First-principles data

RPBE predicts that the C interstitial solute at the 86° (8 -9 1 5)/(4 -3 -1 -15) asymmetric GB in hcp-Ru (site ranked 62 of 84 from the most stable by a learned potential, 0.97 solute atoms per nm²) (remark: not checked against measurements) has a segregation energy E_seg, referenced to the lowest-energy site in bulk Ru (negative means segregation is favorable) of -0.04 eV.